Simulation summary

HSE06+SOC predicts that p-type conduction in orthorhombic indium oxide fluoride (Fddd) has a thermopower S with 1e+18 carriers/cm³ at 300 K of 514 μV K⁻¹, a thermopower S with 1e+19 carriers/cm³ at 300 K of 319 μV K⁻¹, a thermopower S with 1e+20 carriers/cm³ at 300 K of 147 μV K⁻¹ and a thermopower S with 1e+21 carriers/cm³ at 300 K of 108 μV K⁻¹. PBEsol on HSE06 bands gives free carriers (electrons) in orthorhombic indium(II) sulfide (Pnnm) a drift mobility μd at T = 300 K of 100 cm² V⁻¹ s⁻¹, a density-of-states-weighted mobility at 300 K of 55 cm² V⁻¹ s⁻¹, a diffusivity D (T = 300 K) of 2.6 cm²/s, a carrier momentum relaxation time τm at T = 300 K of 22 fs, an acoustic phonon contribution to resistivity (to the nearest 5%) of 10 and a 300 K effective mass for conductivity calculations of 0.38 m_e. r²SCAN+SOC gives p-type conduction in rhombohedral CaSb2Te4 (R-3m) (remark: The undoped crystal's own electrons and holes change the coefficient by 10 μV/K or more up to 10¹⁸ per cm³ at 600 K and up to 10¹⁹ at 900 K, and the second set's often at heavier doping and lower temperature too. Those values, of which some even have their sign reversed, hang on the gap, and on giving electrons and holes the same relaxation time. r2SCAN usually makes a gap too narrow. HSE06 gives these bands a gap of 0.53 eV) a thermopower S with 1e+18 carriers/cm³ at 600 K of 255 μV K⁻¹, a thermopower S with 1e+19 carriers/cm³ at 600 K of 289 μV K⁻¹, a thermopower S with 1e+20 carriers/cm³ at 600 K of 132 μV K⁻¹ and a thermopower S with 1e+21 carriers/cm³ at 600 K of 50 μV K⁻¹. r²SCAN+rVV10 gives tetragonal BaSrS2 (P4/nmm) a one-dimensional r.m.s. amplitude of vibration of barium atoms at 298 K of 0.094 Å, a one-dimensional r.m.s. amplitude of vibration of strontium atoms at 298 K of 0.101 Å and a one-dimensional r.m.s. amplitude of vibration of sulfur atoms at 298 K of 0.101 Å. r²SCAN+SOC predicts that hexagonal YbAuBi (P63mc) (remark: The undoped crystal's own electrons and holes change the coefficient by 10 μV/K or more up to 10²¹ per cm³ at 300 K, up to 10²¹ at 600 K and up to 10²¹ at 900 K, and the second set's often at heavier doping and lower temperature too. Those values, of which some even have their sign reversed, hang on the overlap, and on giving electrons and holes the same relaxation time. r2SCAN can close a real gap) has an intrinsic a-axis conductivity normalised by the relaxation time τ at 300 K of 49 ×10¹⁸ per Ω m s, an intrinsic a-axis conductivity normalised by the relaxation time τ at 600 K of 85 ×10¹⁸ per Ω m s, an intrinsic a-axis conductivity normalised by the relaxation time τ at 900 K of 120 ×10¹⁸ per Ω m s, an undoped electrical conductivity over relaxation time along the c axis at 300 K of 25 ×10¹⁸ per Ω m s, an undoped electrical conductivity over relaxation time along the c axis at 600 K of 44 ×10¹⁸ per Ω m s and an undoped electrical conductivity over relaxation time along the c axis at 900 K of 70 ×10¹⁸ per Ω m s. HSE06 gives the 3d5/2 core orbital of silver in tetragonal SrAg2P4O12 (P4/nbm) a binding energy EB (E_VBM = 0) of 364.23 eV. r2SCAN gives rhombohedral KPrO2 (R-3m) (for T = 600 K) an ω at 50% κph accumulation (100 nm grains) of 89 cm-1 and an ω at 90% κph accumulation (100 nm grains) of 244 cm-1. r²SCAN+U and HSE06 predicts that monoclinic CaSnVO5 (C2/c) has a frequency of the most intense IR-active phonon of 706 cm-1, an intensity of the strongest infrared line of 1294 km/mol, a sum of infrared (IR) band intensities of 7250 km/mol and a wavenumber of the highest-lying longitudinal polar phonon of 854 cm-1. r²SCAN+rVV10 gives FeS6F2 (P-1) a magnetic moment per atom of 0.00 Bohr magnetons per atom. r²SCAN+U gives monoclinic Zn2NiSeO6 (C2/c) (remark: without LO-TO splitting) a highest optical phonon frequency at Γ of 730 cm-1. r²SCAN+rVV10 and r²SCAN predicts that orthorhombic Cd4SeS3 (Pmn21) has a frequency of the most intense IR-active phonon of 249 cm-1, an intensity of the strongest infrared line of 472 km/mol, a sum of infrared (IR) band intensities of 2004 km/mol and a wavenumber of the highest-lying longitudinal polar phonon of 299 cm-1. r²SCAN+SOC gives p-type conduction in hexagonal LiTaO2 (P63/mmc) a thermopower S with 1e+18 carriers/cm³ at 600 K of 551 μV K⁻¹, a thermopower S with 1e+19 carriers/cm³ at 600 K of 354 μV K⁻¹, a thermopower S with 1e+20 carriers/cm³ at 600 K of 171 μV K⁻¹ and a thermopower S with 1e+21 carriers/cm³ at 600 K of 72 μV K⁻¹. r²SCAN+rVV10 predicts that monoclinic Ca5SnTe6 (C2/m) (for T = 300 K) has a cubic-to-harmonic force ratio in percent at classical thermal displacements of 22 and a percentage of the inverse lifetime of heat-carrying phonons due to four-phonon collisions of 12. r²SCAN+SOC gives orthorhombic K2Ni3S4 (Fddd) (remark: The undoped crystal's own electrons and holes change the coefficient by 10 μV/K or more up to 10¹⁸ per cm³ at 600 K and up to 10¹⁹ at 900 K, and the second set's often at heavier doping and lower temperature too. Those values, of which some even have their sign reversed, hang on the gap, and on giving electrons and holes the same relaxation time. r2SCAN usually makes a gap too narrow. HSE06 gives these bands a gap of 2.20 eV) a ratio of electrical conductivity to relaxation time at 600 K without doping of 0.0016 ×10¹⁸ per Ω m s and a ratio of electrical conductivity to relaxation time at 900 K without doping of 0.054 ×10¹⁸ per Ω m s. r2SCAN gives tetragonal cadmium germanium nitride (I-42d) (for T = 600 K) a κL along a of 12 W m⁻¹ K⁻¹, a phonon thermal conductivity along b of 12 W m⁻¹ K⁻¹ and a κ_lat (c axis) of 11 W m⁻¹ K⁻¹. r2SCAN predicts that tetragonal Ho2CdGe2 (P4/mbm) has a plasma energy ħω_p along a of 2.8 eV and an ωp (E ∥ c) of 3.5 eV. r²SCAN+U and HSE06 predicts that trigonal ferric orthophosphate has a frequency of the most intense IR-active phonon of 1004 cm-1, an intensity of the strongest infrared line of 2770 km/mol, a sum of infrared (IR) band intensities of 6210 km/mol and a wavenumber of the highest-lying longitudinal polar phonon of 1175 cm-1. r2SCAN predicts that full-Heusler YPd2Sn has a Tc assuming an effective Coulomb repulsion μ* of 0.10 of 6.9 K and a Tc assuming an effective Coulomb repulsion μ* of 0.16 of 5.5 K. r2SCAN predicts that EuNbO4 (C2/c) has a magnetic polarization J of 0.91 T. r2SCAN predicts that orthorhombic calcium borohydride borate (Cmc21) has a dimensionless Fröhlich coupling strength for electrons of 3.72, an electron-polaron binding energy Eb of 196 meV, a conduction-band polaron mass of 2.2 m_e, a hole Fröhlich coupling constant of 6.39 and a mean LO phonon frequency ωLO of 50 meV. r2SCAN predicts that hexagonal Ba3MgIr2O9 (P63/mmc) has a root mean square atomic displacement (O, ∥ c, 298 K) of 0.087 Å and an rms thermal displacement of O atoms normal to the c axis at 298 K of 0.087 Å. r2SCAN gives tetragonal MgGa2SiN4 (I-42m) a root mean square atomic displacement (N, ∥ c, 298 K) of 0.064 Å and an rms thermal displacement of N atoms normal to the c axis at 298 K of 0.061 Å. r²SCAN+SOC gives free carriers (electrons) in CrVO4-type indium orthovanadate a thermopower S with 1e+18 carriers/cm³ at 600 K of -763 μV K⁻¹, a thermopower S with 1e+19 carriers/cm³ at 600 K of -565 μV K⁻¹, a thermopower S with 1e+20 carriers/cm³ at 600 K of -368 μV K⁻¹ and a thermopower S with 1e+21 carriers/cm³ at 600 K of -183 μV K⁻¹. r²SCAN+SOC gives p-type conduction in tetragonal Sr3GeO5 (P4/ncc) a thermopower S with 1e+18 carriers/cm³ at 600 K of 854 μV K⁻¹, a thermopower S with 1e+19 carriers/cm³ at 600 K of 656 μV K⁻¹, a thermopower S with 1e+20 carriers/cm³ at 600 K of 457 μV K⁻¹ and a thermopower S with 1e+21 carriers/cm³ at 600 K of 257 μV K⁻¹. HSE06+SOC gives CdSb-type zinc monoarsenide a Seebeck coefficient α at 600 K without doping of -208 μV K⁻¹ and a Seebeck coefficient α at 900 K without doping of -149 μV K⁻¹. r²SCAN+SOC gives orthorhombic BaAu2SnS4 (I222) (remark: The undoped crystal's own electrons and holes change the coefficient by 10 μV/K or more up to 10¹⁸ per cm³ at 900 K, and the second set's often at heavier doping and lower temperature too. Those values hang on the gap, and on giving electrons and holes the same relaxation time. r2SCAN usually makes a gap too narrow. HSE06 gives these bands a gap of 1.46 eV) a Seebeck coefficient α at 600 K without doping of -133 μV K⁻¹ and a Seebeck coefficient α at 900 K without doping of -31 μV K⁻¹. HSE06 predicts that monoclinic Al2Si2O7 (C2/c) has an ε_inf of 2.66, a refractive index of 1.63, a Δn of 0.015, a below-bandgap Fresnel reflectance of 0.058 and a high-frequency polarizability α∞ of 9.84 Å³ per formula unit. Experiment gives Al2Si2O7 (high-pressure phase) a refractive index of 1.757 (at 589 nm, mean index, synthesised above about 100 kbar, possible OH content). r²SCAN+SOC predicts that p-type conduction in rhombohedral BaCa2(AsO4)2 (R-3) (remark: The holes are so heavy that they may hop rather than move in bands, which the calculation assumes) has a thermopower S with 1e+18 carriers/cm³ at 900 K of 901 μV K⁻¹, a thermopower S with 1e+19 carriers/cm³ at 900 K of 703 μV K⁻¹, a thermopower S with 1e+20 carriers/cm³ at 900 K of 504 μV K⁻¹ and a thermopower S with 1e+21 carriers/cm³ at 900 K of 306 μV K⁻¹. HSE06+SOC predicts that free carriers (electrons) in monoclinic Sr(IO3)2·H2O (C2/c) has a thermopower S with 1e+18 carriers/cm³ at 300 K of -581 μV K⁻¹, a thermopower S with 1e+19 carriers/cm³ at 300 K of -384 μV K⁻¹, a thermopower S with 1e+20 carriers/cm³ at 300 K of -199 μV K⁻¹ and a thermopower S with 1e+21 carriers/cm³ at 300 K of -66 μV K⁻¹. r2SCAN gives tetragonal BaLa2Sc2O7 (P42/mnm) (for T = 300 K) a median phonon mean free path for heat conduction of 42 nm, a median group velocity vg of the heat carriers of 2.8 km/s and a median lifetime of the phonons responsible for heat conduction of 15 ps. r2SCAN predicts that cubic Zn4P6N12Te (I-43m) has a phonon cutoff frequency of 1161 cm-1, a first moment of the normalized phonon density of states of 540 cm-1, a TD derived from the average phonon frequency of 1036 K, a widest gap in the phonon density of states of 46 cm-1, a zero-point energy of 100.4 meV atom⁻¹ and a specific isochoric heat capacity cv at T = 298 K of 0.466 J/g·K. r²SCAN+U gives monoclinic Mg5NiO6 (C2/m) (remark: without LO-TO splitting) a highest optical phonon frequency at Γ of 579 cm-1.